GGA-PBEsol predicts that Nb2CSb MAX phase (P63/mmc) has a resistivity at 300 K of 32.2 μΩ cm.